{"formula": "an O vacancy with added 2 F near the interface of amorphous HfO2 on amorphous In2O3", "case": "6.5 Å into the amorphous In2O3 from interface 1", "xc": "r2SCAN meta-GGA", "remark": "one site in one model; the glass itself may hold the carrier; the same calculation in HSE06 missed its lab check", "transition level above valence band of amorphous In2O3 (+1/0) [eV]": 0.36}